First-principles data

At the TASK level, O interstitial near the amorphous HfO2/amorphous InGaZn4O7 interface (2.4 Å into the amorphous HfO2 from interface 1, bonded to 3 Hf + 1 O at charge +2, bonded to 4 Hf at charge -2) (remark: one site in one model; a metastable level in HSE06; the glass itself may hold the carrier; includes a wider rearrangement of the stack; the defect moves or rebonds away from this site; not converged with the cell's size; the same calculation in HSE06 missed its lab check) shows a transition level above valence band of amorphous InGaZn4O7 (-1/-2) of 0.34 eV.
According to TASK, W_Zn-H complex near the a-Al2O3/a-InGaZn4O7 interface (0.0 Å into the amorphous Al2O3 from interface 1) (remark: one site in one model; one charge is only metastable; the passivant doesn't stay bonded at the defect; includes a wider rearrangement of the stack; its depth differs with its charge; the same calculation in HSE06 missed its lab check) has a transition level above valence band of amorphous InGaZn4O7 (+2/+1) of 3.30 eV.